DFT results

## rhombohedral Ti6GaO (R-3)
LAK results
calculated band gap: 0.00 eV